Formula	System	Theory	Remark	log10 uptake rate on Ru(0001) minus log10 uptake rate on SiOCH at 150 °C
bare Ru(0001) versus methylated amorphous SiO2 (a model of SiOCH), with 2.8 Si-CH3 and 1.4 OH per nm²	initial uptake of tricarbonyl(2,3-dimethylbutadiene)ruthenium after the inhibitor acetylacetone (enol) (100 Pa; a full layer wherever it stays), precursor at 10 Pa	transition-state theory on rev-vdW-DF2//r²SCAN+rVV10 (no better than guessing on published processes)	this method missed its lab check on sticking probabilities; first steps on ideal surfaces, not a film's selectivity; one patch of a glass that a learned potential made; the slab may have a lower form; this approach missed its lab check on selectivity; uptake on Ru(0001) may be too high; uptake on SiOCH may be too low	-6.5